Simulation summary

- NiCo₂Si₆ in P3̄m1, trigonal, Zn_{Si} (next to 4 Co), on 1 of 24 sublattice sites: PBE average DOS within approximately ±0.4 eV of the Fermi level 0.312 states/eV per atom
- WNbS₄ in Pmmn, orthorhombic: PBE+D3(BJ) average DOS within approximately ±0.4 eV of the Fermi level 0.428 states/eV per atom
- Bi₃Sb₃Se₄S₂ in P3m1, trigonal, V_{Se}⁰ (site 1 of 4), cell size N_atoms = 36: r²SCAN+D3(BJ) (remark: doubtful) average DOS within approximately ±0.4 eV of the Fermi level 0.205 states/eV per atom
- PbSi₅ in P3m1, trigonal, Sb_{Pb}, on 1 of 4 sublattice sites: LDA+SOC average DOS within approximately ±0.4 eV of the Fermi level 0.186 states/eV per atom
- Sn₂SSeTe₂ in P3m1, trigonal: r²SCAN+D3(BJ) average DOS within approximately ±0.4 eV of the Fermi level 0.277 states/eV per atom
- MgCu2-type Pt₂Sr: r2SCAN average DOS within approximately ±0.4 eV of the Fermi level 0.533 states/eV per atom
- nickel monoboride (NiB) in Pnma, orthorhombic: PBE average DOS within approximately ±0.4 eV of the Fermi level 0.408 states/eV per atom
- NbTi₂Hf₂N₅ in R3m, rhombohedral: LDA average DOS within approximately ±0.4 eV of the Fermi level 0.370 states/eV per atom
- SnGe₃ in P3m1, trigonal: LDA (remark: doubtful) average DOS within approximately ±0.4 eV of the Fermi level 0.143 states/eV per atom
- molybdenum mononitride (MoN) in Amm2, orthorhombic, with -3% equibiaxial strain applied parallel to (101̄0): PBEsol average DOS within approximately ±0.4 eV of the Fermi level 0.512 states/eV per atom
- HfZrC2 in P4/nmm, neutral Zr-on-Hf antisite, 32-atom cell: PBEsol average DOS within approximately ±0.4 eV of the Fermi level 0.151 states/eV per atom
- MoWGe₂Si₂ in P4mm, tetragonal: PBEsol average DOS within approximately ±0.4 eV of the Fermi level 0.191 states/eV per atom
- copper (Cu) in Fm3̄m, cubic, V_{Cu}⁰, cell size N_atoms = 27: PBE (remark: doubtful) average DOS within approximately ±0.4 eV of the Fermi level 0.257 states/eV per atom
- Co₄NbTi in F4̄3m, cubic, Ta_{Nb}, on 1 of 4 sublattice sites: MS2 average DOS within approximately ±0.4 eV of the Fermi level 1.010 states/eV per atom, spin polarization P close to the Fermi level 15.59 %
- TaSiAs in P4/nmm, tetragonal, V_{Si}⁰, cell size N_atoms = 24: PBEsol average DOS within approximately ±0.4 eV of the Fermi level 0.324 states/eV per atom
- MgAl in R-3m: LDA average DOS within approximately ±0.4 eV of the Fermi level 0.421 states/eV per atom
- Ni₂Sc in Fd3̄m, cubic, Cu_{Ni}, doped with 25% copper: rVV10 average DOS within approximately ±0.4 eV of the Fermi level 0.704 states/eV per atom
- CoTiGe in P6̄2m, hexagonal: r2SCAN average DOS within approximately ±0.4 eV of the Fermi level 0.629 states/eV per atom, spin polarization P close to the Fermi level 9.16 %, largest on-site spin moment 0.482 μB
- GaSbTe₃ in R3m, rhombohedral: PBE+D3(BJ) average DOS within approximately ±0.4 eV of the Fermi level 0.370 states/eV per atom
- AlGaNAs in P3m1, trigonal, Sn_{Ga}, on 1 of 9 sublattice sites: PBE average DOS within approximately ±0.4 eV of the Fermi level 0.162 states/eV per atom
- TaSiC₂ in P3m1, trigonal: PBE average DOS within approximately ±0.4 eV of the Fermi level 0.293 states/eV per atom
- Ca₂P in R3̄m, rhombohedral, O_{P}, 8.33% O doping, -1% biaxial strain in the (0001) plane: PBE+D3(BJ) average DOS within approximately ±0.4 eV of the Fermi level 0.517 states/eV per atom
- Nb2CuAl in Pmmm, Ga substituting for Al, under -0.5% of biaxial strain in the (001) plane ({100} on the underlying tetragonal axes), 25% Ga: PBEsol average DOS within approximately ±0.4 eV of the Fermi level 0.641 states/eV per atom
- AlTi₃N₄ in P4̄3m, cubic: PBE average DOS within approximately ±0.4 eV of the Fermi level 0.516 states/eV per atom
- ZnAu₂SiO₄ in P3̄m1, trigonal, P_{O} (3-fold site), on 1 of 16 sublattice sites: SCAN (remark: doubtful) average DOS within approximately ±0.4 eV of the Fermi level 0.388 states/eV per atom
- Cd₂SSe in R3̄m, rhombohedral, V_{Se}⁰, cell size N_atoms = 28: PBE+D3 average DOS within approximately ±0.4 eV of the Fermi level 0.123 states/eV per atom
- TaNbC2 in P-6m2, neutral Ta vacancy, 32-atom cell: PBEsol average DOS within approximately ±0.4 eV of the Fermi level 0.351 states/eV per atom
- C15 Cr₂Nb, Ta_{Nb}, doped with 12.5% tantalum: PBEsol (remark: doubtful) average DOS within approximately ±0.4 eV of the Fermi level 1.004 states/eV per atom
- Ni₄Pd₂PtFe in P4mm, tetragonal: r2SCAN average DOS within approximately ±0.4 eV of the Fermi level 0.912 states/eV per atom, spin polarization P close to the Fermi level -62.72 %, largest on-site spin moment 3.264 μB
- tetragonal WSi2 in I4/mmm, Ta substituting for W, under -0.5% of biaxial strain in the (001) plane, 1 in 9: PBE average DOS within approximately ±0.4 eV of the Fermi level 0.174 states/eV per atom
- Ta₂W₂S₃Te₃Se₂ in P3m1, trigonal, Bi_{Ta} (6-fold site), doped with 12.5% bismuth: r2SCAN (remark: doubtful: the cells may differ in a second way, such as a distortion that only some of them made, so their differences needn't come from the stated change) average DOS within approximately ±0.4 eV of the Fermi level 0.386 states/eV per atom
- CaF2-type platinum dialuminide: r2SCAN average DOS within approximately ±0.4 eV of the Fermi level 0.374 states/eV per atom